bare Ge(100), with buckled dimers (p(2×2)), surface Ge atom (bonded to 3 Ge, and to O of the adsorbate; 0.7 Å below the adsorbate-free surface's top heavy atom) beside intact adsorbed CF3COOH, coverage 0.78 per nm² | PBEsol ΔSCF on r2SCAN+rVV10 geometries (remark: a 3p hole stands in for the 3d one) | Ge 3d5/2 BE (vs. E$_{vac}$ of the adsorbate-free surface, one-point calibration to experiment) 34.03 eV | ΔE$_B$(Ge 3d5/2) relative to the substrate line 0.20 eV